A C atom (in a molecule with no bond to the surface; bonded to 3 H and N; one of 2 alike) of intact adsorbed SiMe3(NMe2) on α-cristobalite SiO₂(101) surface with 4.9 single silanol groups per nm² (coverage = 0.61/nm2) was studied in r2SCAN ΔSCF on r2SCAN+rVV10 geometries (remark: not checked against measurements), where its C 1s CLS (reference: C bonded to 3 H and 1 N in gaseous TMSDMA) equals 0.05 eV, its initial-state term of the carbon 1s core-level shift (CLS), taking carbon bonded to 3 H and N in an isolated (CH₃)₃SiN(CH₃)₂ molecule as zero equals 0.76 eV and its core-hole screening contribution to the C 1s BE shift with respect to C bonded to 3 H and one N in the free Me3SiNMe2 molecule equals -0.71 eV. A C atom (in C2H3O2; bonded to 3 H and C) of reacted acetic acid (split into C2H3O2 (on Hf) and H (on N)) on aminated monoclinic HfO2(001), with 3.8 bridging NH2 and 3.8 bridging OH per nm² (coverage 0.95 per nm²) was studied in HSE06 ΔSCF on r2SCAN+rVV10 geometries (remark: not checked against measurements; the surface is metastable, as it has a lower form; other products may be lower), where its C 1s XPS chemical shift referenced to the C atom bonded to C and 3 H in the free AcOH molecule equals -1.87 eV. Within PBEsol ΔSCF on r2SCAN+rVV10 geometries, a C atom (bonded to 2 H and 2 C) of intact adsorbed EtCOOH on clean (0001)-oriented α-Al₂O₃ surface (coverage = 0.73/nm2) (remark: not checked against measurements; at best metastable, as a reacted form is lower) is found to have a core-level C 1s binding-energy shift (relative to C bonded to 2 H and 2 C in gaseous EtCOOH) of -0.21 eV. Within RPBE ΔSCF on r2SCAN+rVV10 geometries, a C atom (in C2H6N; bonded to 3 H and N; one of 2 alike) of reacted HfCp(NMe2)3 (split into C9H17HfN2 (on Mo and O) and C2H6N (on Mo)) on Mo(110)-(2×1) with 0.5 ML of O in threefold hollow sites (coverage = 0.89/nm2) (remark: not checked against measurements; other products may be lower) is found to have a shift in carbon 1s binding energy from that of carbon bonded to 3 H and N in cyclopentadienyltris(dimethylamido)hafnium vapour, on adding the work function of the surface without the adsorbate of -0.41 eV. Within PBEsol ΔSCF on r2SCAN+rVV10 geometries, a C atom (bonded to 3 H and Si; one of 2 alike) of intact adsorbed SiMe2Cl2 on Ru(0001), with a quarter layer of O in hcp hollows (2×2) (coverage 0.99 per nm²) (remark: not checked against measurements; at best metastable, as a reacted form is lower) is found to have a core-level C 1s binding-energy shift (relative to C bonded to 3 H and Si in gaseous SiMe2Cl2, after adding the adsorbate-free surface's work function) of -0.92 eV.